When post-aragonite BaCO3 is calculated with DFT-r2SCAN, the frequency of the highest polar LO mode is 1536 cm-1.
When MgV2O6 (Amm2) is calculated with DFT-r2SCAN, the frequency of the highest polar LO mode is 1106 cm-1.